Q: What does HSE06 give for an interstitial H atom adjacent to a Si dopant on an As site in ZB gallium arsenide (most favourable atomic arrangement for each defect charge) (remark: it may have changed its form)?
A: The strain-induced change in formation energy of the defect in charge state 0, most favourable orientation, (001) biaxial strain of -2% is 88 meV.

Q: What does HSE06 give for the Sb–vacancy pair (E center) in diamond cubic silicon (most favourable atomic arrangement for each defect charge) (remark: the spin is unsure; a charge isn't stable at this strain)?
A: The ΔEf at -2% biaxial strain in the (001) plane, lowest-energy defect orientation, q = -1, EF = E_VBM is -350 meV and the ΔEf at +2% biaxial strain in the (001) plane, lowest-energy defect orientation, q = -1, EF = E_VBM is -43 meV.